Simulation summary

Task: estimate the r2SCAN meta-GGA result for Sc<sub>6</sub>Si<sub>2</sub>C(111) surface (space group Fm-3m, No. 225) (d<sub>slab</sub> = 15.0 Å).
Answer: DOS within ~0.2 eV of E<sub>F</sub> 1.021 states/eV per atom

Q: What does DFT (PBEsol) give for a (001) film of LaRuSn (slab thickness of about 10 Å, surface indexed in the ordered cell)?
A: The DOS within ~0.2 eV of E<sub>F</sub> is 0.470 states/eV per atom.

Q: What does HSE06 hybrid DFT give for Mg<sub>2</sub>ScZn(100) surface (space group I4/mmm, No. 139) (d<sub>slab</sub> = 11.3 Å) (remark: doubtful)?
A: The DOS within ~0.2 eV of E<sub>F</sub> is 0.596 states/eV per atom.

Task: estimate the r2SCAN meta-GGA result for Ta<sub>2</sub>NbWC<sub>3</sub>(11-20) surface (space group R3m, No. 160) (d<sub>slab</sub> = 6.2 Å).
Answer: DOS within ~0.2 eV of E<sub>F</sub> 0.551 states/eV per atom

Task: estimate the r2SCAN+rVV10 result for Ti<sub>6</sub>CoCu(100) surface (space group I4/mmm, No. 139) (d<sub>slab</sub> = 4.2 Å).
Answer: DOS within ~0.2 eV of E<sub>F</sub> 1.125 states/eV per atom

Task: estimate the r2SCAN meta-GGA result for a (100) film of CaNiCN (slab thickness of about 9 Å, surface indexed in the ordered cell).
Answer: DOS within ~0.2 eV of E<sub>F</sub> 0.424 states/eV per atom

Q: What does r2SCAN meta-GGA give for Ca<sub>3</sub>ZnAl<sub>3</sub>Ge<sub>2</sub>(10-10) surface (space group P-62m, No. 189) (d<sub>slab</sub> = 18.1 Å)?
A: The DOS within ~0.2 eV of E<sub>F</sub> is 0.314 states/eV per atom.

Task: estimate the r2SCAN+SOC result for HfTa<sub>3</sub>WC<sub>5</sub> (space group I4mm, No. 107).
Answer: DOS within ~0.2 eV of E<sub>F</sub> 0.315 states/eV per atom

Task: estimate the DFT (PBEsol) result for Ti<sub>3</sub>S(110) surface (space group Cmcm, No. 63) (d<sub>slab</sub> = 9.4 Å).
Answer: DOS within ~0.2 eV of E<sub>F</sub> 0.863 states/eV per atom

Q: What does r2SCAN+rVV10 give for the (101) surface of Hf4FeSi (space group P4/mcc) (6.1 Å film)?
A: The DOS within ~0.2 eV of E<sub>F</sub> is 1.022 states/eV per atom.

Task: estimate the r2SCAN meta-GGA result for HfTa<sub>2</sub>N(100) surface (space group P4/nmm, No. 129) (d<sub>slab</sub> = 8.1 Å) (remark: doubtful).
Answer: DOS within ~0.2 eV of E<sub>F</sub> 0.648 states/eV per atom

Task: estimate the r2SCAN meta-GGA result for Ca<sub>3</sub>Mg<sub>2</sub>Ag(110) surface (space group P4/mmm, No. 123) (d<sub>slab</sub> = 5.2 Å).
Answer: DOS within ~0.2 eV of E<sub>F</sub> 0.736 states/eV per atom